crystal; system; functional; remark; indium-115 quadrupolar coupling C_Q [MHz]
amorphous InGaZnO_x (In/Ga/Zn molar ratio 3/1/2); "In atom (bonded to 4 O; to 5 O without the defect; 2.46 Å from the defect) at an O vacancy holding one H (charge -1; as H on metal; the missing O was bonded to 3 In and 1 Zn; nearest metals In at 1.7 Å, In at 2.1 Å, In at 2.5 Å, In at 2.7 Å and Zn at 3.7 Å)"; LAK on r²SCAN geometries; "such values missed their lab check, which had only other elements; a learned potential made the glass; it may ionize in a larger cell; metals trap two of the electrons, and in HSE06 such forms are almost never as stable as charge +1"; -290